With DFT-r2SCAN, we obtain for Ag5BiF8 (C2/m) a formation energy of -1.50 eV atom⁻¹.
With DFT-PBEsol, we obtain for CaCd3Ru2Zn6 (R3m) a formation energy of -0.11 eV atom⁻¹.